crystal	symmetry	system	method	near-Fermi-level density of states (DOS, window half-width ≈ 0.4 eV) [states/eV per atom]
WZrN2	P-6, no. 174	hafnium substituting for zirconium (3-fold site), x_Hf = 11.1%	r2SCAN	0.154
Sr3Ga8	P-1	-	HSE06	0.310
CuRu2O6	P42/mnm, no. 136	-	HSE06	0.408
TiPd9Al2	P4/mmm	neutral Ti vacancy, 48-atom cell	HSE06	0.361